DFT results

r²SCAN+rVV10 gives the etch step (*Ge)2(*GeH)GeH + HBr(g) → (*Ge)2GeHBr + *GeH2 (HBr breaking the Ge-Ge dimer bond) on Ge(100)-(2×1), with one H on each dimer atom (1.28 nm² cell) a length of the new Ge-Br bond in the product of 2.34 Å and a length of the new Ge-H bond in the product of 1.53 Å.